Calculated properties

4H-SiC, Ag-on-Si substitution (Ag_Si), at the h site of Si, total magnetic moment 2 μ_B for q = +1 and 3 μ_B for q = 0
functional: hybrid DFT (HSE06)
remark: such values missed their lab check
emission width at 0 K (electron capture at charge +1): 0.31 eV